First-principles data

formula & space group & case & functional & cell volume per atom [Å³ per atom] \\
\hline
Ti3Si & Pmmn & - & PET-MAD-S 1.6 (machine-learned potential) & 15.5 \\
ordered Sc3Hf0.5Zr0.5 & Pm & superlattice, 1/1 stacking & PBEsol & 23.1 \\
ZrVTe4 & P-3m1 & superlattice, 1/1 stacking & r2SCAN+D3(BJ) & 27.9 \\
HfIr & P4/mmm & - & TPSS & 17.2 \\